First-principles data

- La3In4Ge in I4/mcm, r2SCAN structure: LAK + Boltzmann transport with a constant mean free path (remark: not checked against measurements) transverse orbital magnetoresistance Δρ/ρ (averaged over three axes, with field times mean free path at 100 T nm) 6.2 %, transverse orbital magnetoresistance Δρ/ρ (averaged over three axes, with field times mean free path at 1000 T nm) 110 %, longitudinal orbital magnetoresistance Δρ/ρ (averaged over three axes, with field times mean free path at 100 T nm) 3.6 %, longitudinal orbital magnetoresistance Δρ/ρ (averaged over three axes, with field times mean free path at 1000 T nm) 40 %
- B segregated to the coincidence interface between Ru(0001) and Si-terminated 3C-SiC(111), areal solute density 1/0.76 nm⁻², commensurate 4:3 surface cells, θ = 30°, ε(SiC) = 1.4%, 1.4%: r²SCAN (remark: not checked against measurements; an idealized interface, with no sites tried inside the SiC; a lower, rearranged form isn't counted) free-surface segregation energy from an interstitial site in bulk Ru (negative if bound) (solute on the Ru fracture surface) -1.18 eV
- vanadium-doped 2H-MoS2 (P63/mmc) at a doping concentration of 2.3×10²¹ cm⁻³ (12.5% of Mo sites), layered bulk crystal, periodically repeated neutral dopants, lattice parameters fixed at the undoped r2SCAN+rVV10 values: r²SCAN on r²SCAN+rVV10 geometries (remark: the same calculation in HSE06 missed its lab check) change from spin-orbit coupling in the optical effective mass (undoped host with as many holes in rigid bands) 0.0 %
- halite-type Al0.67Sc0.33N with gadolinium replacing 4.17% of the host cations, 0 GPa, Al30Sc16Gd2N48 quasirandom supercell, single configuration: r²SCAN+rVV10 (remark: this method missed its lab check) energy relative to the wurtzite phase 155.1 meV per formula unit
- dissociation of adsorbed SiIN(CH3)2 into adsorbed N(CH3)2 and SiI on the Si-terminated (112) surface of tetragonal WSi2: r²SCAN+rVV10//rev-vdW-DF2 (remark: not checked against measurements) reaction energy (each species adsorbed separately) -0.06 eV
- unsupported (100) nanosheet comprising 16 cationic layers of t-ZrO2 (P42/nmc), indices in the a, b, c = 3.6, 3.6, 5.2 Å setting, adsorbate-free: one-shot HSE06 on r²SCAN+rVV10 orbitals and geometries (remark: this method missed its lab check; the k-mesh can miss a band edge) ionisation energy (from the bulk band edge, mean of both faces) 6.89 eV
- bare (100) face of TiN, reaction [C5H7O2]* + Mo(PhEt)2 → [C5H7O2]Mo(PhEt)* + PhEt (Mo(PhEt)2 = bis(ethylbenzene)molybdenum) at a full inhibitor layer of acetylacetone (enol) (bound by Hacac → C5H7O2* + ½ H2; 3.4 per nm²), 1.78 nm² supercell, gas pressure 10 Pa: transition-state theory on optB88-vdW//r²SCAN+rVV10 (remark: not checked against measurements; a higher saddle may lie on the way; from a constrained structure, not a true saddle; the separated products may be too high; with estimated vibrations) log10 of the net rate per site in s⁻¹, ignoring competing reactions (150 °C) -42.7, log10 of the net rate per site in s⁻¹, ignoring competing reactions (250 °C) -34.9, log10 of the net rate per site in s⁻¹, ignoring competing reactions (350 °C) -29.5
- the gas-phase oxidative addition Rh(MeCp) + H2 → RhH2(MeCp): PW6B95-D3(BJ) on a saddle from the learned potential OrbMol-v2 (remark: not checked against measurements; DFT didn't confirm this saddle) transition-state electronic energy relative to the separated reactants (triplet path, step 1 of 2) -4.8 kJ/mol, transition-state electronic energy relative to the separated reactants (triplet path, step 2 of 2) -45.4 kJ/mol